Computed values

At the DD-PBE0 on HSE06 geometries level, La on Zr's site in HfZrO4 [Pc] (polar orthorhombic phase, Hf and Zr in alternate (001) planes, charge +2, spin 3/2, about C1 symmetry, nucleus: Hf with 7 O at 2.02 to 2.32 Å, 5.11 Å from the atom with the most spin) (remark: a lower, rearranged state exists; the ground state is unsure; the defect's images may have set the spin's place; the isotropic part lacks core polarization) shows an isotropic component of the ¹⁷⁷Hf hyperfine tensor of -8.14 MHz and a dipolar ¹⁷⁷Hf hyperfine coupling constant T (A∥ = a_iso + 2T) of -0.34 MHz. At the transition-state theory on rev-vdW-DF2//r²SCAN+rVV10 level, the reaction [C11H19O2]* + Hf(NMe2)4 → NMe2* + [C11H19O2]Hf(NMe2)3* (Hf(NMe2)4 = tetrakis(dimethylamido)hafnium) at a full inhibitor layer of 2,2,6,6-tetramethyl-3,5-heptanedione (enol) (bound by Hthd → C11H19O2* + ½ H2; 1.9 per nm²) on bare Ru(0001) (1.57 nm² cell, gas at 10 Pa) (remark: not checked against measurements; from a constrained structure, not a true saddle; the final products' energy is unknown; with estimated vibrations) shows a log10 of the net rate per site in s⁻¹ at 150 °C, ignoring competing reactions of -41.4, a log10 of the net rate per site in s⁻¹ at 250 °C, ignoring competing reactions of -34.7 and a log10 of the net rate per site in s⁻¹ at 350 °C, ignoring competing reactions of -30.2. At the PBE0-D3(BJ)/SMD//B3LYP-D4 with 12 explicit outer waters level, the solution-phase equilibrium C3H6NO2⁻ + [Co(H2O)6]²⁺ ⇌ [Co(C3H6NO2)(H2O)4]⁺ + 2 H2O (solvent: water) (ligand, in any protonation state: β-alaninate) (remark: the same calculation in ωB97M-V/SMD missed its lab check; the method's mean absolute error on like measurements is 2.2 log units) shows a log K for binding at 25 °C of 8.7. According to ωB97M-V//ωB97X-D3(BJ), the gas-phase ligand exchange HfCl4 + SiH3N(CH3)2 → Hf(N(CH3)2)Cl3 + SiH3Cl (remark: not checked against measurements; the saddle lies below the separated products) has a H(TS) − H(separated reactants) at 298 K on the singlet (S = 0) surface of 20.6 kJ mol⁻¹. At the CCSD(T) with measured sublimation enthalpies and rev-vdW-DF2's formation energy of the solid level, the formation of solid MoSi2 from MoO2Cl2(g), 2 Si2Cl6(g) and 5 H2(g) with release of 2 SiCl3OH(g) and 8 HCl(g) shows a change in enthalpy on reaction, ΔH, at 298 K of -0.21 eV. According to r²SCAN+rVV10, Y,Gd-codoped t-Hf0.5Zr0.5O2 (P42/nmc) with 6.25% Y and 6.25% Gd on the cation sublattice and 3.12% of O sites vacant for charge compensation (stress-free, one quasi-random Hf14Zr14Y2Gd2O62 cell) (remark: this method missed its lab check; the tetragonal cell is distorted, and is tetragonal only on average; nearer to cubic than to tetragonal) has a mean static dielectric constant at fixed strain of 29.3, a lowest principal low-frequency permittivity at constant strain, electronic plus ionic of 25.4, an intermediate principal low-frequency dielectric constant at constant strain, ionic plus electronic of 29.9 and a highest principal static k value at fixed strain of 32.7. According to DFT (PBEsol), the Rh2Si-terminated MnP-type RhSi(101) / 7.7 Cl atoms per nm² / Rh2Si-terminated MnP-type RhSi(101) junction (listed from the bottom up, close-packed rows parallel, the two leads twinned) (remark: the same calculation in r2SCAN missed its lab check; an idealized interface; the parted faces rebuild) has a work of separation for the easiest cleavage plane of 0.59 J m⁻². According to r2SCAN meta-GGA, lithium interstitial in hydrogenated SiCN glass, 21 at.% hydrogen (charge +1, mean over cells) (remark: not checked against measurements; the glass is a bond-switching model; the guest binds to a flaw of the glass in some cells) has a ΔE‡ for 10 Å migration from the lowest-energy site of 1.37 eV. At the ωB97X-D3(BJ) level, gaseous SiOBr (name: bromooxosilicon) shows a harmonic vibrational wavenumber (mode 1 of 3, in increasing order) of 207 1/cm, a harmonic vibrational wavenumber (mode 2 of 3, in increasing order) of 416 1/cm and a harmonic vibrational wavenumber (mode 3 of 3, in increasing order) of 1216 1/cm. At the rev-vdW-DF2 level, an ordered monolayer of the thiol C8H18S (R-SH → RS* + ½ H2, R = octyl) on bare Ir(111) (5.24 molecules per nm², 1 per cell) (remark: this kind of calculation missed its lab check; such tilts were far too large) shows a chain tilt angle from the surface normal of 4 °. According to RPBE//r²SCAN+rVV10, the etch step *NbF + *F → NbF2(g) (the Nb is an adatom, and takes F from the terrace) on Nb(110) with 0.8×10¹⁴ cm⁻² F adsorbed on the terrace (1.23 nm² cell) (remark: not checked against measurements; a higher saddle may lie on the way; the open-shell product is less sure) has an overall barrier height with desorption, max(E_j − E_i) for state j after state i of 3.54 eV. At the ωB97M-V//ωB97X-D3(BJ) level, the gas-phase DEA reaction C2F + e⁻ → CF + C⁻ (parent molecule: fluoroethynyl radical) (remark: not checked against measurements) shows a thermochemical threshold at 0 K of 3.94 eV. According to HSE06 on r²SCAN geometries, an O atom (bonded to 2 In and 1 Ga; 3.48 Å from the defect) at interstitial H (charge -1; as H on metal; nearest metals In at 1.8 Å, Ga at 2.8 Å, In at 3.1 Å, In at 3.1 Å and Zn at 3.2 Å) in low-density amorphous structure of InGaZnO4 at 4.75 grams per cubic centimetre (remark: such values missed their lab check; a learned potential made the glass; usually not the lowest form at this charge) has a ¹⁷O quadrupolar coupling constant C_Q of 3.44 MHz. At the r²SCAN-D4/SMD//B3LYP-D4 level, the aqueous cleavage of the Si-O bond of SiF3-OSi(CH3)3 (a cluster model of a silylated oxide or low-k film) by HF (3 further explicit waters, etchant at 1 mol/L, associative path) (remark: this method missed its lab check) shows a Gibbs free energy of the product complex relative to the separated reactants at 25 °C of 11.5 kJ mol⁻¹. According to r²SCAN+rVV10, the reaction SiHCl3(g) → SiHCl2* + Cl* (dissociative adsorption) at the two atoms of one dimer (bare Si and bare Si) on otherwise H-covered Si(001)-2×1 (2.36 nm² cell) has a Si-Si internuclear distance across the new bond in the optimized product structure of 2.34 Å and a bond distance of the new Cl-Si bond in the product state of 2.08 Å. According to RPBE, Mg substituting for Ni at the Σ5 (310)[001] symmetric tilt grain boundary in CsCl-type NiAl (1.29 solute atoms per nm²) (remark: not checked against measurements) has a ΔE_seg, most stable site, referenced to the like site in bulk NiAl (negative for binding) of -1.07 eV.